First-principles data

Within HSE06 ΔSCF on r2SCAN+rVV10 geometries, a C atom (bonded to H, 2 C and Co; one of 5 alike) of intact adsorbed CoCp(CO)2 on bare, unpassivated (001) surface of the monoclinic polymorph of HfO$_2$ (adsorbate coverage of 0.95 per nm²) (remark: its lab check passed, but had no case like this; the surface is metastable, as it has a lower form; a bond of the surface opens; less sure, as electrons probably drifted into a level that the hole pulls down) is found to have a C 1s core-level binding energy (CLBE, from the surface's pre-adsorption vacuum level, aligned to one measured peak) of 290.02 eV. Within HSE06 ΔSCF on r2SCAN+rVV10 geometries, a C atom (in C6H16N2Zr; bonded to 3 H and C; one of 2 alike) of the adsorbed product of the step O-H* + O-Zr(NEtMe)3* → (O)2Zr(NEtMe)2* + HNEtMe (earlier: Zr(NEtMe)4 binds at O-H and loses NEtMe as HNEtMe) on amorphous SiO2 with 4.1 OH per nm² (coverage 0.69 per nm²) (remark: its lab check passed, but had no case like this; one small patch, and a learned potential made the glass; the surface is metastable, as it has a lower form; the product may have lower forms) is found to have a C 1s core-level binding energy (CLBE, from the surface's pre-adsorption vacuum level, aligned to one measured peak) of 290.06 eV. A C atom (in C4H9O; bonded to O and 3 C) of the adsorbed product of the step OH* + tBuOH → OtBu* + H2O on surface-hydroxylated anatase TiO$_2$(001) (4.7 OH_t/nm²) (adsorbate coverage of 0.78 per nm²) was studied in r2SCAN ΔSCF on r2SCAN+rVV10 geometries (remark: the real surface's full reconstruction is left out; the product may have lower forms), where its C 1s core-level binding energy (CLBE, from the surface's pre-adsorption vacuum level, aligned to one measured peak) equals 291.80 eV. A C atom (in CH3In; bonded to 3 H and In) of reacted InMe3 (split into CH3In (on Pt) and 2 × CH3 (on Pt)) on bare Pt(111) (coverage 0.94 per nm²) was studied in r2SCAN ΔSCF on r2SCAN+rVV10 geometries (remark: its lab check passed, but had no case like this; other products may be lower; a charge-transfer final state, so the main line may lie higher), where its C 1s core-level binding energy relative to E$_F$ (calibrated against one experimental peak) equals 283.64 eV. A C atom (in a molecule with no bond to the surface; bonded to 3 H and C) of intact adsorbed HexSH on Ru(0001) with 1 ML of H in fcc sites (adsorbate coverage of 0.99 per nm²) was studied in PBEsol ΔSCF on r2SCAN+rVV10 geometries (remark: its lab check passed, but had no case like this; the hole is probably overscreened in this small cell), where its C 1s core-level binding energy relative to E$_F$ (calibrated against one experimental peak) equals 284.17 eV. A C atom (in C2H5; bonded to 3 H and C) of reacted C2H6 (split into C2H5 (on Si) and H (on N)) on β-Si$_3$N$_4$ (0001) surface without adsorbates (adsorbate coverage of 0.67 per nm²) was studied in r2SCAN ΔSCF on r2SCAN+rVV10 geometries (remark: its lab check passed, but had no case like this; the surface is metastable, as it has a lower form; other products may be lower), where its C 1s core-level binding energy (CLBE, from the surface's pre-adsorption vacuum level, aligned to one measured peak) equals 289.91 eV. A C atom (in C4H10AlO; bonded to H, O and 2 C) of the adsorbed product of the step AlMe2(OiPr) → AlMe(OiPr)* + Me* on bare Ir(111) slab (adsorbate coverage of 0.98 per nm²) was studied in RPBE ΔSCF on r2SCAN+rVV10 geometries (remark: its lab check passed, but had no case like this; the product may have lower forms), where its C 1s core-level binding energy relative to E$_F$ (calibrated against one experimental peak) equals 285.66 eV. Within r2SCAN ΔSCF on r2SCAN+rVV10 geometries, a C atom (in C2H5Al; bonded to 2 H, C and Al) of reacted AlEt3 (split into C2H5Al (on Ga and N) and 2 × C2H5 (on Ga)) on bare GaN(10-10) (coverage 1.01 per nm²) (remark: its lab check passed, but had no case like this; other products may be lower) is found to have a C 1s core-level binding energy (CLBE, from the surface's pre-adsorption vacuum level, aligned to one measured peak) of 289.27 eV. A C atom (in C2H5Al; bonded to 3 H and Al) of the adsorbed product of the step O-AlMe2* + O → O-AlMe(CH2)* + OH (earlier: AlMe3 monomer binds at O-H and loses Me as CH4) on hydroxylated α-Al2O3(0001), with 15.3 bridging OH per nm² (coverage 0.73 per nm²) was studied in HSE06 ΔSCF on r2SCAN+rVV10 geometries (remark: its lab check passed, but had no case like this; the product may have lower forms), where its C 1s core-level binding energy (CLBE, from the surface's pre-adsorption vacuum level, aligned to one measured peak) equals 287.61 eV. A C atom (bonded to H, 2 C and Pt) of intact adsorbed Pt(MeCp)Me3 on amorphous InGaZnO4 with 6.9 OH per nm² (coverage 0.86 per nm²) was studied in PBEsol ΔSCF on r2SCAN+rVV10 geometries (remark: its lab check passed, but had no case like this; one small patch, and a learned potential made the glass; the surface is metastable, as it has a lower form; partly dissociated, with a bond stretched by over 18%; a bond of the surface opens), where its C 1s core-level binding energy (CLBE, from the surface's pre-adsorption vacuum level, aligned to one measured peak) equals 288.72 eV. A C atom (bonded to 3 H and Al) of intact adsorbed AlMe2Cl on bare, unpassivated ($\bar{1}$11) surface of the monoclinic polymorph of ZrO$_2$ (adsorbate coverage of 0.75 per nm²) was studied in r2SCAN ΔSCF on r2SCAN+rVV10 geometries (remark: its lab check passed, but had no case like this), where its C 1s core-level binding energy (CLBE, from the surface's pre-adsorption vacuum level, aligned to one measured peak) equals 288.29 eV. A C atom (in C6H18HfN3; bonded to 3 H and N; one of 6 alike) of the adsorbed product of the step Hf(NMe2)4 → Hf(NMe2)3* + NMe2* on W(110), with half a layer of O in threefold hollows (2×1) (coverage 0.88 per nm²) was studied in r2SCAN ΔSCF on r2SCAN+rVV10 geometries (remark: its lab check passed, but had no case like this; the product may have lower forms), where its C 1s core-level binding energy relative to E$_F$ (calibrated against one experimental peak) equals 285.30 eV. Within PBEsol ΔSCF on r2SCAN+rVV10 geometries, a C atom (in C9H17N2Zr; bonded to 3 H and N; one of 4 alike) of the adsorbed product of the step ZrCp(NMe2)3 → Zr(C5H5)(NMe2)2* + NMe2* on Ge(100)-p(2×2) (clean, buckled dimers) (adsorbate coverage of 0.78 per nm²) (remark: its lab check passed, but had no case like this; the product may have lower forms) is found to have a C 1s core-level binding energy (CLBE, from the surface's pre-adsorption vacuum level, aligned to one measured peak) of 290.49 eV. Within r2SCAN ΔSCF on r2SCAN+rVV10 geometries, a C atom (in C5H16NSi, which has no bond to the surface; bonded to 3 H and N; C-N 1.49 Å) of reacted SiMe3(NMe2) (turned into C5H16NSi (with H from the slab, with no bond to the surface)) on amorphous Ta2O5 with 4.7 OH per nm² (coverage 0.79 per nm²) (remark: its lab check passed, but had no case like this; one small patch, and a learned potential made the glass; the surface is metastable, as it has a lower form; other products may be lower) is found to have a C 1s core-level binding energy (CLBE, from the surface's pre-adsorption vacuum level, aligned to one measured peak) of 291.04 eV. A C atom (bonded to 3 H and C) of intact adsorbed EtSH on bare Pd(111) slab (adsorbate coverage of 0.95 per nm²) was studied in PBEsol ΔSCF on r2SCAN+rVV10 geometries (remark: its lab check passed, but had no case like this), where its C 1s core-level binding energy relative to E$_F$ (calibrated against one experimental peak) equals 284.60 eV. A C atom (in C5H7O2; bonded to O and 2 C; one of 2 alike) of reacted acetylacetone (enol) (split into C5H7O2 (on Ga) and H (on O)) on hydroxylated (010) face of beta-Ga$_2$O$_3$ bearing 5.8 terminal and 5.8 bridging OH groups per square nanometer (adsorbate coverage of 0.73 per nm²) was studied in PBEsol ΔSCF on r2SCAN+rVV10 geometries (remark: its lab check passed, but had no case like this; other products may be lower), where its C 1s core-level binding energy (CLBE, from the surface's pre-adsorption vacuum level, aligned to one measured peak) equals 291.99 eV. Within RPBE ΔSCF on r2SCAN+rVV10 geometries, a C atom (bonded to 2 H, N and C; one of 4 alike) of intact adsorbed Hf(NEtMe)4 on Mo(110), with half a layer of O in threefold hollows (2×1) (coverage 0.55 per nm²) (remark: its lab check passed, but had no case like this; at best metastable, as a reacted form is lower) is found to have a C 1s core-level binding energy relative to E$_F$ (calibrated against one experimental peak) of 284.87 eV. A C atom (bonded to 3 H and N; C-N 1.44 Å) of intact adsorbed Al(NMe2)3 on bare CoSi$_2$(111) slab whose topmost trilayer is Si–Co–Si (adsorbate coverage of 0.91 per nm²) was studied in r2SCAN ΔSCF on r2SCAN+rVV10 geometries (remark: its lab check passed, but had no case like this; the hole is probably overscreened in this small cell), where its C 1s core-level binding energy relative to E$_F$ (calibrated against one experimental peak) equals 285.14 eV. Within HSE06 ΔSCF on r2SCAN+rVV10 geometries, a C atom (in a molecule with no bond to the surface; bonded to 3 H and N; one of 3 alike) of intact adsorbed NMe3 on Si(100)-(2×1) slab with one OH at the same end of every dimer in a row and one H at the opposite end (adsorbate coverage of 0.85 per nm²) (remark: the surface is metastable, as it has a lower form) is found to have a C 1s core-level binding energy (CLBE, from the surface's pre-adsorption vacuum level, aligned to one measured peak) of 290.69 eV. Within PBEsol ΔSCF on r2SCAN+rVV10 geometries, a C atom (bonded to 3 H and O) of intact adsorbed MeOH on bare hexagonal La2O3(0001) (coverage 0.83 per nm²) (remark: its lab check passed, but had no case like this; at best metastable, as a reacted form is lower; a little less sure, as it converged slowly) is found to have a C 1s core-level binding energy (CLBE, from the surface's pre-adsorption vacuum level, aligned to one measured peak) of 291.04 eV. A C atom (in C6H18N3Si; bonded to 3 H and N; 3.9 Å above the adsorbate-free surface's top heavy atom) of reacted SiH(NMe2)3 (split into C6H18N3Si (on Ta) and H (on Ta)) on bare Ta(110) slab (adsorbate coverage of 0.81 per nm²) was studied in PBEsol ΔSCF on r2SCAN+rVV10 geometries (remark: its lab check passed, but had no case like this; other products may be lower), where its C 1s core-level binding energy relative to E$_F$ (calibrated against one experimental peak) equals 285.62 eV. A C atom (bonded to 3 H and Ga; one of 2 alike) of intact adsorbed GaMe3 on bare Co(0001) slab (adsorbate coverage of 1.19 per nm²) was studied in RPBE ΔSCF on r2SCAN+rVV10 geometries (remark: its lab check passed, but had no case like this; at best metastable, as a reacted form is lower), where its C 1s core-level binding energy relative to E$_F$ (calibrated against one experimental peak) equals 282.95 eV.